Calculated properties

ordered Ge1.5Si1.5N4 in Cc (+1.5% biaxial strain in the (001) plane, other dimensions held) was studied in DFT (PBE), where its avg. NN distance rNN equals 1.781 Å, its smallest first-neighbour distance of silicon equals 1.743 Å and its maximum first-shell bond length around silicon equals 1.789 Å.

Within DFT (PBEsol), TiTaAl4 in Imma (+2.4% biaxial strain in the (100) plane, other dimensions held) is found to have an avg. NN distance rNN of 2.745 Å, a smallest first-neighbour distance of tantalum of 2.764 Å and a maximum first-shell bond length around tantalum of 3.129 Å.

indium vanadium oxide (InVO4) in Cmmm (on the lattice of GaVO4) was studied in DFT (PBE), where its avg. NN distance rNN equals 1.848 Å and its In-site bond length averaged over the 6 nearest neighbours equals 2.058 Å.

Within DFT (PBE), zirconium vanadium carbide (ZrV3C4) in R-3m (on the lattice of ZrNb3C4) is found to have an avg. NN distance rNN of 2.249 Å and a V-site bond length averaged over the 6 nearest neighbours of 2.230 Å.

Within DFT (PBEsol), Fe4Co3Ni intermetallic in Cmmm (+4.5% shear strain between [100] and [010]) is found to have an avg. NN distance rNN of 2.387 Å, a smallest first-neighbour distance of iron of 2.383 Å and a maximum first-shell bond length around iron of 2.848 Å.

lead zinc selenide (PbZn4Se5) in I4/mmm (on the lattice of PbSn4Se5) was studied in DFT (PBEsol), where its avg. NN distance rNN equals 2.579 Å and its Zn-site bond length averaged over the 6 nearest neighbours equals 2.934 Å.

tin cadmium telluride (SnCdTe2) in R-3m (+1.12% shear strain between [0001] and [11-20]) was studied in DFT (PBEsol), where its avg. NN distance rNN equals 3.030 Å, its smallest first-neighbour distance of tin equals 3.110 Å and its maximum first-shell bond length around tin equals 3.129 Å.

CdSbInS4 in I-4 (on the lattice of CdSbGaS4) was studied in DFT (PBEsol), where its avg. NN distance rNN equals 2.495 Å and its In-site bond length averaged over the 4 nearest neighbours equals 2.461 Å.

YScSi2O7 in C2 (on the lattice of ScInSi2O7) was studied in DFT (PBE), where its avg. NN distance rNN equals 1.725 Å and its Y-site bond length averaged over the 6 nearest neighbours equals 2.267 Å.

Within DFT (PBEsol), lead zirconium ruthenium oxide (Pb2ZrRuO6) in R3m (on the lattice of Pb2ZrSnO6) is found to have an avg. NN distance rNN of 2.124 Å and a Ru-site bond length averaged over the 6 nearest neighbours of 2.015 Å.

ordered Sr0.5Ca1.5HgSn in P-4m2 (+3% uniaxial strain along [001], other dimensions held) was studied in DFT (PBE), where its avg. NN distance rNN equals 3.385 Å, its smallest first-neighbour distance of tin equals 3.365 Å and its maximum first-shell bond length around tin equals 4.147 Å.

barium lanthanum niobium oxide (Ba2LaNbO6) in C2/m (+1.5% biaxial strain in the (010) plane, other dimensions held) was studied in r2SCAN meta-GGA, where its avg. NN distance rNN equals 2.204 Å, its smallest first-neighbour distance of lanthanum equals 2.403 Å and its maximum first-shell bond length around lanthanum equals 2.429 Å.

cesium indium yttrium bromide (Cs2InYBr6) in Fm-3m (on the lattice of Cs2NaYBr6) was studied in DFT (PBEsol), where its avg. NN distance rNN equals 2.974 Å and its In-site bond length averaged over the 6 nearest neighbours equals 2.916 Å.

tungsten zirconium carbide (W2ZrC3) in P-3m1 (on the lattice of Hf2ZrC3) was studied in DFT (PBE), where its avg. NN distance rNN equals 2.305 Å and its W-site bond length averaged over the 6 nearest neighbours equals 2.293 Å.

NiAl intermetallic in Pm-3m (on the lattice of PdAl) was studied in r2SCAN meta-GGA, where its avg. NN distance rNN equals 2.643 Å and its Ni-site bond length averaged over the 8 nearest neighbours equals 2.643 Å.

Within rev-vdW-DF2, ScBN2 in P-3m1 (on the lattice of AlBN2) is found to have an avg. NN distance rNN of 1.788 Å and a Sc-site bond length averaged over the 3 nearest neighbours of 1.912 Å.

Within DFT (PBE), AuAgIn6 intermetallic in R-3m (on the lattice of AuAgHg6) is found to have an avg. NN distance rNN of 2.927 Å and an In-site bond length averaged over the 6 nearest neighbours of 3.052 Å.

lanthanum titanium iron oxide (La2TiFeO6) in R-3 (+2% biaxial strain in the (0001) plane, other dimensions held) was studied in DFT (PBEsol), where its avg. NN distance rNN equals 2.076 Å, its smallest first-neighbour distance of titanium equals 1.979 Å and its maximum first-shell bond length around titanium equals 1.979 Å.

silver iron gallium selenide (AgFeGa4Se8) in C2 (+6.75% shear strain between [010] and [100]) was studied in DFT (PBE), where its avg. NN distance rNN equals 2.434 Å, its smallest first-neighbour distance of silver equals 2.633 Å and its maximum first-shell bond length around silver equals 2.649 Å.

D022 Al3Zr in I4/mmm (on the lattice of ZrGa3) was studied in DFT (PBEsol), where its avg. NN distance rNN equals 2.732 Å and its Al-site bond length averaged over the 12 nearest neighbours equals 2.892 Å.

Within DFT (PBEsol), Li2CuSn intermetallic in F-43m (on the lattice of Li2AuSn) is found to have an avg. NN distance rNN of 2.787 Å and a Cu-site bond length averaged over the 8 nearest neighbours of 2.787 Å.

PtPd3Ge4 in Pm (on the lattice of PtNi3Ge4) was studied in DFT (PBEsol), where its avg. NN distance rNN equals 2.414 Å and its Pd-site bond length averaged over the 10 nearest neighbours equals 2.599 Å.

Within DFT-LDA, ordered In0.25Al0.75Sb in P-4m2 (on the lattice of GaAl3Sb4) is found to have an avg. NN distance rNN of 2.632 Å and an In-site bond length averaged over the 4 nearest neighbours of 2.729 Å.

ordered Cd0.8Hg0.2S in I-4m2 (+4.5% shear strain between [100] and [001]) was studied in DFT (PBE), where its avg. NN distance rNN equals 2.565 Å, its smallest first-neighbour distance of mercury equals 2.591 Å and its maximum first-shell bond length around mercury equals 2.597 Å.